* bilayer of MoSSe (Se-Mo-S from the bottom) on MoSSe (S-Mo-Se from the bottom) in AbA AbA stacking, under a vertical pressure of 8 GPa, sites lettered from the bottom, anions in capitals: optB86b-vdW (remark: not checked against measurements; sensitive to the choice of valence shells) ΔH relative to AbA BcB 319.26 meV per unit cell, perpendicular distance between facing atomic planes of neighbouring layers 3.262 Å